compound	symmetry	system	functional	remark	result
MoP(11-20) surface	#187	WC-type structure, 16.2 Å slab, cut between atomic planes 1.62 Å apart, with Mo and P outermost on both sides, reconstructed in a cell of 3.18 × 11.21 Å, on one of the slab's two faces, for the Mo atom 0.66 Å below the outermost atom	r²SCAN	r2SCAN probably overstates the clean faces' magnetism; may depend on the slab's thickness	partial charge from Bader analysis 0.76 e; nearest-neighbor Mo–P distance (smaller of 2 distinct values) 2.329 Å; shortest Mo-P interatomic distance, higher of 2 distinct values 2.33 Å
LiTaO3(10-11) surface	#161	LiNbO3-type structure, 16.9 Å slab, stepped surface, 5.47 × 9.09 Å cell at 86°, one of the two faces, Li atom 0.61 Å below the topmost atom	r²SCAN	may depend on the slab's thickness; the slab may have begun to change phase, so it may depend on the thickness	partial charge from Bader analysis 0.90 e; shortest lithium-oxygen distance 1.869 Å
PdSi	Pnma	(100) surface, MnP-type structure, axes b < a < c, 16.7 Å slab, a corrugated cut whose sides interlock by 0.03 Å, with Pd outermost on both sides, reconstructed in a cell of 6.13 × 6.91 Å, for the Si atom 0.52 Å below the outermost atom	r²SCAN	-	partial charge from Bader analysis 0.53 e; closest Si–Si separation 2.437 Å
Ge	Fd-3m	(100) surface, 19.9 Å slab, cut between atomic planes 1.42 Å apart, reconstructed in a cell of 8.03 × 8.03 Å, for the Ge atom 0.82 Å below the outermost atom	r²SCAN	-	partial charge from Bader analysis 0.03 e; closest Ge–Ge separation 2.445 Å
SrF2(110) surface	#225	fluorite-type structure, 16.4 Å slab, stepped termination in a 4.09 × 11.58 Å cell, outermost F atom	r²SCAN	-	partial charge from Bader analysis -0.87 e; shortest fluorine-strontium distance 2.492 Å
AlSb	F-43m	(100) surface, 18.5 Å slab, with a stepped cut in a cell of 6.18 × 6.18 Å, for the Al atom 1.64 Å below the outermost atom	r²SCAN	the clean faces are a reconstruction, which may need heat to form; may depend on the slab's thickness	partial charge from Bader analysis 1.62 e; shortest aluminum-antimony distance 2.695 Å
Si2N2O(100) surface	#36	sinoite structure, axes c < b < a, 17.8 Å slab, a cut that shares one atomic plane's atoms between the two sides, with O outermost on both sides, reconstructed in a cell of 7.33 × 7.33 Å at 97°, on one of the slab's two faces, for the Si atom 1.22 Å below the outermost atom	r²SCAN	may depend on the slab's thickness; the clean faces are a reconstruction, which may need heat to form; the slab may have begun to change phase, so it may depend on the thickness	partial charge from Bader analysis 3.09 e; shortest silicon-oxygen distance 1.688 Å
CuBe(111) surface	#221	15.4 Å thick slab, stepped cleavage, 3.78 × 6.54 Å surface cell, Be atom 0.61 Å below the topmost atom	r²SCAN	-	partial charge from Bader analysis 1.38 e; shortest beryllium-copper distance 2.259 Å
BP(111) surface	#216	18.3 Å slab, cut between atomic planes 1.96 Å apart, with B outermost on one side and P on the other, reconstructed in a cell of 3.21 × 5.55 Å, on the side cut with B outermost, for the B atom 0.99 Å below the outermost atom	r²SCAN	may depend on the slab's thickness	partial charge from Bader analysis 0.64 e; closest B–B separation 1.826 Å
BeSe(100) surface	#216	uppermost Be in a slab model cut with steps, 18.1 Å thick, lateral cell dimensions 5.17 by 5.17 Å	r²SCAN	may depend on the slab's thickness	partial charge from Bader analysis 1.60 e; shortest beryllium-selenium distance 1.992 Å
ZrC	Fm-3m	(210) surface, 15.8 Å slab, with a stepped cut in a cell of 4.71 × 10.54 Å, for the Zr atom 0.98 Å below the outermost atom	r²SCAN	-	partial charge from Bader analysis 1.96 e; shortest zirconium-carbon distance 2.215 Å
AlAs(111) surface	#216	stepped cleavage, slab 19.7 Å thick, in-plane lattice vectors of 8.03 and 8.03 Å at 60° to each other, aluminum atom 0.13 Å deeper than the top atom of one face	r²SCAN	may depend on the slab's thickness	partial charge from Bader analysis 1.89 e; shortest aluminum-arsenic distance 2.388 Å